DFT results

With rigid-ion Morse (force field), we obtain for Ba2Sc2O5 (P4/mmm, No. 123) (under 20 GPa) an elastic constant C44 of 48.68 GPa, a Voigt-Reuss-Hill Poisson ratio ν_VRH of 0.355, an isotropic aggregate VP of 7.053 km/s, an isotropic aggregate VS of 3.346 km/s and an elastic-constant Debye temperature TD of 466.1 K. Calculations on ordered Ta0.75Nb0.25Mo (P4/mmm, No. 123) with PET-OMat-S (machine-learned potential) yield an elastic constant C44 of 42.15 GPa, a Voigt-Reuss-Hill Poisson ratio ν_VRH of 0.378, an isotropic aggregate VP of 4.868 km/s, an isotropic aggregate VS of 2.155 km/s and an elastic-constant Debye temperature TD of 282.4 K. With PET-OMat-S (machine-learned potential), we obtain for IrAgNi2Al4 (R-3m, No. 166) an elastic constant C44 of 52.00 GPa, a Voigt-Reuss-Hill Poisson ratio ν_VRH of 0.335, an isotropic aggregate VP of 5.359 km/s, an isotropic aggregate VS of 2.670 km/s and an elastic-constant Debye temperature TD of 373.8 K. Calculations on Hf4Ru5Zn (P4/mmm, No. 123) with MACE-MPA-0 (machine-learned potential) yield an elastic constant C44 of 80.24 GPa, a Voigt-Reuss-Hill Poisson ratio ν_VRH of 0.294, an isotropic aggregate VP of 4.983 km/s, an isotropic aggregate VS of 2.693 km/s and an elastic-constant Debye temperature TD of 352.1 K. Calculations on Ta8In (I4/mmm, No. 139) with PET-OMat-S (machine-learned potential) (remark: doubtful: the cell is unstable against strain in DFT) yield an elastic constant C44 of 85.48 GPa, a Voigt-Reuss-Hill Poisson ratio ν_VRH of 0.349, an isotropic aggregate VP of 3.972 km/s, an isotropic aggregate VS of 1.912 km/s and an elastic-constant Debye temperature TD of 241.1 K. With SevenNet-0 (machine-learned potential), we obtain for CaLuSeS (P4mm, No. 99) an elastic constant C44 of 24.37 GPa, a Voigt-Reuss-Hill Poisson ratio ν_VRH of 0.295, an isotropic aggregate VP of 4.349 km/s, an isotropic aggregate VS of 2.345 km/s and an elastic-constant Debye temperature TD of 275.1 K. Calculations on Ti2Al5 (R-3m) with MACE-MPA-0 (machine-learned potential) yield an elastic constant C44 of 32.25 GPa, a Voigt-Reuss-Hill Poisson ratio ν_VRH of 0.357, an isotropic aggregate VP of 6.358 km/s, an isotropic aggregate VS of 2.998 km/s and an elastic-constant Debye temperature TD of 393.4 K. Calculations on V2CSb (P63/mmc, No. 194) with PET-OMat-S (machine-learned potential) yield an elastic constant C44 of 61.56 GPa, a Voigt-Reuss-Hill Poisson ratio ν_VRH of 0.319, an isotropic aggregate VP of 5.630 km/s, an isotropic aggregate VS of 2.902 km/s and an elastic-constant Debye temperature TD of 405.0 K. Calculations on UIr3 (Pm-3m) with DFT-r2SCAN yield an elastic constant C44 of 140.8 GPa, a Voigt-Reuss-Hill Poisson ratio ν_VRH of 0.299, an isotropic aggregate VP of 4.748 km/s, an isotropic aggregate VS of 2.544 km/s and an elastic-constant Debye temperature TD of 333.6 K. Experimentally, UIr3 (Pm-3m) has a Debye temperature of 293 K (AuCu3 type, polycrystal, calorimetric, low-temperature specific heat). Calculations on TiNi2Zn (P4/mmm, No. 123) with PET-OMat-S (machine-learned potential) yield an elastic constant C44 of 70.24 GPa, a Voigt-Reuss-Hill Poisson ratio ν_VRH of 0.372, an isotropic aggregate VP of 5.243 km/s, an isotropic aggregate VS of 2.368 km/s and an elastic-constant Debye temperature TD of 339.7 K. With SevenNet-0 (machine-learned potential), we obtain for CMn2 (P-3m1, No. 164) an elastic constant C44 of 84.10 GPa, a Voigt-Reuss-Hill Poisson ratio ν_VRH of 0.353, an isotropic aggregate VP of 7.293 km/s, an isotropic aggregate VS of 3.479 km/s and an elastic-constant Debye temperature TD of 536.1 K. With MACE-MPA-0 (machine-learned potential), we obtain for ScMn3Au12 (P4/mmm, No. 123) (remark: not the ground state) an elastic constant C44 of 34.46 GPa, a Voigt-Reuss-Hill Poisson ratio ν_VRH of 0.402, an isotropic aggregate VP of 3.161 km/s, an isotropic aggregate VS of 1.282 km/s and an elastic-constant Debye temperature TD of 165.6 K. Calculations on CaYFe2O5 (P4/mmm) with PET-OMat-S (machine-learned potential) yield an elastic constant C44 of 34.31 GPa, a Voigt-Reuss-Hill Poisson ratio ν_VRH of 0.330, an isotropic aggregate VP of 6.262 km/s, an isotropic aggregate VS of 3.154 km/s and an elastic-constant Debye temperature TD of 452.5 K. With MACE-MPA-0 (machine-learned potential), we obtain for Pt5Cu3 (R-3m, No. 166) an elastic constant C44 of 59.79 GPa, a Voigt-Reuss-Hill Poisson ratio ν_VRH of 0.346, an isotropic aggregate VP of 4.306 km/s, an isotropic aggregate VS of 2.091 km/s and an elastic-constant Debye temperature TD of 287.7 K. With MACE-MPA-0 (machine-learned potential), we obtain for ZrMnGaC (P-6m2) an elastic constant C44 of 80.60 GPa, a Voigt-Reuss-Hill Poisson ratio ν_VRH of 0.276, an isotropic aggregate VP of 5.115 km/s, an isotropic aggregate VS of 2.844 km/s and an elastic-constant Debye temperature TD of 392.4 K. With SevenNet-0 (machine-learned potential), we obtain for YAgSe2 (P-421m) an elastic constant C44 of 19.17 GPa, a Voigt-Reuss-Hill Poisson ratio ν_VRH of 0.316, an isotropic aggregate VP of 3.634 km/s, an isotropic aggregate VS of 1.884 km/s and an elastic-constant Debye temperature TD of 214.0 K. With EAM (force field), we obtain for Ta8W (I4/mmm, No. 139) an elastic constant C44 of 90.00 GPa, a Voigt-Reuss-Hill Poisson ratio ν_VRH of 0.337, an isotropic aggregate VP of 4.202 km/s, an isotropic aggregate VS of 2.082 km/s and an elastic-constant Debye temperature TD of 266.9 K. Calculations on MgHg7S4Se4 (P3m1) with PET-OMat-S (machine-learned potential) yield an elastic constant C44 of 13.39 GPa, a Voigt-Reuss-Hill Poisson ratio ν_VRH of 0.348, an isotropic aggregate VP of 3.070 km/s, an isotropic aggregate VS of 1.482 km/s and an elastic-constant Debye temperature TD of 162.6 K. Calculations on Nb3Ti2Mo2 (R-3m, No. 166) with PET-OMat-S (machine-learned potential) yield an elastic constant C44 of 39.26 GPa, a Voigt-Reuss-Hill Poisson ratio ν_VRH of 0.422, an isotropic aggregate VP of 5.026 km/s, an isotropic aggregate VS of 1.849 km/s and an elastic-constant Debye temperature TD of 242.6 K. With PET-MAD-S 1.6 (machine-learned potential), we obtain for Sr4Sb2S (I4/mmm, No. 139) an elastic constant C44 of 3.59 GPa and a Voigt-Reuss-Hill Poisson ratio ν_VRH of 0.336. With DFT-PBEsol, we obtain for CaCu2Se2 (P-3m1, No. 164) an elastic constant C44 of -1.64 GPa. With MACE-MPA-0 (machine-learned potential), we obtain for Ta5VAu2 (P-4m2, No. 115) an elastic constant C44 of 60.90 GPa, a Voigt-Reuss-Hill Poisson ratio ν_VRH of 0.341, an isotropic aggregate VP of 4.203 km/s, an isotropic aggregate VS of 2.067 km/s and an elastic-constant Debye temperature TD of 269.1 K. Calculations on FeMn4Ni4 (I4/mmm, No. 139) with PET-OMat-S (machine-learned potential) (remark: not the ground state) yield an elastic constant C44 of 151.5 GPa, a Voigt-Reuss-Hill Poisson ratio ν_VRH of 0.152, an isotropic aggregate VP of 5.300 km/s, an isotropic aggregate VS of 3.396 km/s and an elastic-constant Debye temperature TD of 504.2 K. Calculations on Mn2Ga3 (P-3m1) with PET-OMat-S (machine-learned potential) yield an elastic constant C44 of 43.07 GPa, a Voigt-Reuss-Hill Poisson ratio ν_VRH of 0.264, an isotropic aggregate VP of 4.758 km/s, an isotropic aggregate VS of 2.695 km/s and an elastic-constant Debye temperature TD of 357.5 K.